compound & symmetry & functional & result \\
\hline
LaNi₂Ga₂ & I4/mmm & DFT (r2SCAN) & average QTAIM atomic volume of La 21.8 Å^3; average QTAIM atomic volume of Ni 15.7 Å^3; average QTAIM atomic volume of Ga 17.5 Å^3 \\
HfTi2Mn & Immm & DFT (r2SCAN) & ε′(633 nm) 9.3; Im(ε) at 633 nm 31 \\
Ni5ZnAl6 & Cmmm & DFT (r2SCAN) & resistivity–mean free path product along the worst axis 12.2 ×10⁻¹⁶ Ω m² \\
Y₅Co₂Zn & I4/mcm & DFT (r2SCAN) & second-order elastic constant C11 66.9 GPa; second-order elastic constant C12 52.0 GPa; second-order elastic constant C13 45.2 GPa; second-order elastic constant C33 58.2 GPa; second-order elastic constant C44 24.6 GPa; second-order elastic constant C66 22.5 GPa \\